r2SCAN predicts that an O atom (bonded to 2 In and 1 Ga; 3.85 Å from the defect) at an O vacancy (charge +2; the missing O was bonded to 3 In and 1 Ga; nearest metals In at 2.1 Å, Ga at 2.3 Å, In at 2.5 Å, In at 3.0 Å and Ga at 3.3 Å) in amorphous InGaZnO4 (remark: such values missed their lab check; a learned potential made the glass; includes a lasting rearrangement of the glass) has a ¹⁷O C_Q of 3.98 MHz and an electric-field-gradient (EFG) asymmetry η of 0.32.